DFT results

| formula | symmetry | case | theory | result |
|---|---|---|---|---|
| ZnGdRbO3 | Cmcm | - | r2SCAN | shear modulus of elasticity 22 GPa; E 58 GPa |
| GaPdLu | Pnma | - | r2SCAN+rVV10 | average volume per atom 18 Å³ per atom |
| CdCu4Hf | F-43m | (211) facet | r2SCAN | γ_surf 1.9 J/m² |
| Hg2PbO4 | C2/m | - | r2SCAN | magnetization M 0.0 μB per atom |
| chalcopyrite silver aluminium telluride | - | (211) facet | r2SCAN | γ_surf 0.4 J/m² |
| Ni2SrGe | P6_3/mmc | (0001) facet, no spin | r2SCAN+rVV10 | γ_surf 1.2 J/m² |
| AlSe | R3m | - | HSE06 | calculated E_g (direct) 2.98 eV |
| SrHfO3 | Pnma | - | r2SCAN+rVV10 | average volume per atom 14 Å³ per atom |